First-principles data

Q: What does r2SCAN give for the (001) As4HgMgSi2 surface (#82) (terminated by a half-occupied layer of As, with HgSi beneath, from the bulk band edges)?
A: The ionisation energy is 5.4 eV.

Task: estimate the r²SCAN+U result for a disordered solid solution of Y2MoMnO7 (#227).
Answer: enthalpy of mixing -11.3 meV/atom, interaction parameter Ω -0.249 eV per shared site, net spin magnetic moment per atom 0.45 μ_B/atom, volumetric mass density 5.53 g/cm^3 and excess volume relative to Vegard's law 2.6 %

Task: estimate the r²SCAN+rVV10 with HSE06 band edges result for a vacancy on the magnesium sublattice (V_Mg) in ordered Mg0.5Cd0.5Te (#156).
Answer: number of unpaired electrons (q = -1) 1 and number of unpaired electrons (q = -2) 0.00

Task: estimate the HSE06 result for AtLuO (#129).
Answer: calculated monolayer bandgap E_g 3.43 eV

Q: What does r2SCAN give for H_i diffusion in tetragonal O2Zr (+1 charge state)?
A: The barrier to long-range migration in three dimensions is 0.36 eV.

Q: What does r2SCAN give for the (100) surface of Ba3Bi4O12 (Im-3m) (ending in 4 O over 4 Bi and, on the other side, ending in Ba3O4 over 4 O)?
A: The mean specific surface energy is 0.73 J/m² and the average tensile surface stress (τ_11 + τ_22)/2 is 0.7 N/m.

Q: What does HSE06 give for a defect pair of carbon substituting for nitrogen and germanium substituting for silicon (C_N–Ge_Si) in β-N4Si3 (remark: some electrons of C_N–Ge_Si(-3) may be the host's own)?
A: The ε(−1/−3) − E_v is 5.36 eV and the E_c − ε(−1/−3) is 0.42 eV.

Q: What does r²SCAN+rVV10 give for the (100) AgF12Sb2 surface (#2) (F-terminated, with 2 F beneath)?
A: The outward relaxation of surface F atoms relative to the slab center is 0.04 Å.

Task: estimate the r2SCAN result for the Cu_Ti + Ti_Cu antisite pair in CuSnTi (#186) (charge: 0).
Answer: formation energy of a pair of neighbouring anti-site defects 1.24 eV

Q: What does r2SCAN give for the (110) surface of Nb5Ga (Cmmm) (ending in Ga over Nb and, on the other side, ending in Nb over Nb and Nb)?
A: The mean specific surface energy is 2.33 J/m² and the average tensile surface stress (τ_11 + τ_22)/2 is 2.6 N/m.

Q: What does HSE06 give for chlorine substituting for oxygen (Cl_O) in La2O5Pd2 (#84) (8k site at (0.2, 0.59, 0.24))?
A: The ε(+1/0) − E_v is 1.98 eV, the E_c − ε(+1/0) is 0.89 eV, the ε(0/−1) − E_v is 2.33 eV and the E_c − ε(0/−1) is 0.54 eV.

Q: What does r²SCAN+rVV10 give for the (311) AlNb4Se4Te4 surface (#216) (Nb-terminated, with Se, Se (out of TeSe2) and Nb beneath and, on the other side, terminated by TeSe (out of TeSe2), with Al beneath)?
A: The mean specific surface energy is 0.61 J/m² and the average tensile surface stress (τ_11 + τ_22)/2 is 0.5 N/m.

Task: estimate the r2SCAN result for the (211) surface of Ta3Sn (Pm-3n) (ending in Ta over TaSn).
Answer: direction-averaged surface stress (tensile positive) 1.9 N/m

Q: What does HSE06 give for a disordered solid solution of Sr0.125Ca0.875SiO3 (#2)?
A: The calculated band gap E_g is 6.5 eV.

Task: estimate the r²SCAN+rVV10 result for the (100) rock salt DySb surface (DySb-terminated, with DySb beneath).
Answer: surface energy γ 0.8 J/m²

Q: What does r²SCAN with HSE06 band edges give for lithium substituting for calcium (Li_Ca) in triclinic CaGe2O5 (remark: further charges may be stable)?
A: The no-phonon line energy for electron trapping by the defect in charge state 0 is 3.21 eV, the d_FC (electron capture, initial charge state 0) is 1.21 eV, the average phonon energy ⟨ħω⟩ for electron trapping at a defect of charge 0 is 61 meV, the Huang–Rhys factor (lower bound) for electron capture in the 0 charge state is 19.6, the classical NMP barrier (e⁻ capture, initial charge state 0) is 0.83 eV and the photoluminescence peak energy for radiative recombination of a conduction-band electron with the defect in charge state 0 is 2.00 eV.